First-principles data

compound; symmetry; method; net magnetic moment μ [Bohr magnetons per atom]
tetragonal Cu3MgS4 (copper magnesium sulfide); P-4m2; r2SCAN+rVV10; 0.00
CaBe2Sb2; P-3m1; r2SCAN; 0.00
Heusler LuPd2In; -; r2SCAN; 0.00
rhombohedral ZnCr2TiO6 (zinc chromium titanium oxide); R3; r2SCAN+U; 0.60
IrO3; R-3c; r2SCAN+rVV10; 0.00
rhombohedral KLiB2O3F2; R32; r2SCAN; 0.00
orthorhombic SbSeBr; Pnma; optB86b-vdW; 0.00
Tl2CrBr4; Cmce; r2SCAN+U; 0.57
Zr2Mn2BeSn; Cmcm; r2SCAN; 0.00
monoclinic Y4Th3Te12 (yttrium thorium telluride); Cm; r2SCAN+rVV10; 0.00
monoclinic Sr2Co2O5 (strontium cobalt oxide); Cc; r2SCAN; 0.89
trigonal SrFe4O7 (strontium iron oxide); P312; r2SCAN; 0.00